DFT results

We ran r2SCAN meta-GGA on an O vacancy holding one H in amorphous In-Zn oxide (In:Zn = 1:1) (charge +1, with H bonded to In at 1.87 Å, In at 2.08 Å, In at 2.43 Å, and 2.54 Å from the nearest O) (remark: a learned potential made the glass; this method's wavenumbers just missed their lab check) and found that its top harmonic frequency among the H vibrations is 1423 cm^-1 and its Bader charge of the hydrogen atom is -0.49 e.

We ran r2SCAN meta-GGA on a substitutional H on an O site in amorphous indium gallium oxide (In/Ga = 1/2) (charge +1, with H bonded to Ga at 1.60 Å, In at 2.05 Å, Ga at 2.12 Å, and 2.47 Å from the nearest O) (remark: a learned potential made the glass; this method's wavenumbers just missed their lab check) and found that its top harmonic frequency among the H vibrations is 1782 cm^-1 and its Bader charge of the hydrogen atom is -0.48 e.

We ran r2SCAN meta-GGA on interstitial H in non-crystalline In-Zn oxide of metal ratio In:Zn = 2:1 (charge -1, with H bonded to In at 1.87 Å, In at 2.03 Å, and 2.34 Å from the nearest O) (remark: a learned potential made the glass; this method's wavenumbers just missed their lab check) and found that its top harmonic frequency among the H vibrations is 1337 cm^-1 and its Bader charge of the hydrogen atom is -0.44 e.

We ran r2SCAN meta-GGA on an O vacancy holding one H in amorphous In-Ga-Zn oxide (In:Ga:Zn = 1:3:6) (charge +1, with H bonded to Ga at 1.56 Å, and 2.79 Å from the nearest O) (remark: a learned potential made the glass; this method's wavenumbers just missed their lab check) and found that its top harmonic frequency among the H vibrations is 1879 cm^-1 and its Bader charge of the hydrogen atom is -0.39 e.